DFT results

amorphous In-Ga-Zn-O (In:Ga:Zn = 2:1:2), H atom (neighbours Ga at 1.57 Å (which has 3 O), Zn at 2.03 Å (4 O); nearest O at 2.37 and 2.71 Å) at an O vacancy holding one H (charge +1; as H on metal; the missing O was bonded to 2 Ga and 1 Zn; nearest metals Ga at 1.8 Å, Zn at 2.1 Å, Ga at 2.3 Å, Zn at 2.9 Å and In at 3.2 Å)
functional: HSE06 on r2SCAN geometries
remark: such values missed their lab check, which had only other elements; a learned potential made the glass
quadrupole coupling C_Q of ²H: 0.072 MHz
field-gradient asymmetry η: 0.18

pristine tungsten (100) surface, one impact of a neutral 25 eV He atom, incident along the normal, on a line that passes 1.87 Å from W at the top and 1.94 Å from W at the top, slab at 0 K, at the moment of the greatest force on the projectile
functional: r2SCAN+rVV10 on r2SCAN geometries
remark: not checked against measurements; one trajectory, not a mean
potential energy (relative to the slab at rest and the projectile far away): 23.23 eV

the gas-phase ion-pair formation e⁻ + SiHMe(OEt) → SiHMe⁻ + OEt⁺ (rearranged) + e⁻
functional: ωB97M-V//ωB97X-D3(BJ)
remark: not checked against measurements
thermochemical threshold energy at 0 K: 9.26 eV

Br⁻ formation from gas-phase RhBr by electron attachment with loss of atomic Rh
functional: r2SCAN-D4//ωB97X-D3(BJ)
remark: not checked against measurements; a ground state's spin is unsure; an atom's spin-orbit lowering may be too small
thermochemical threshold energy at 0 K: -0.18 eV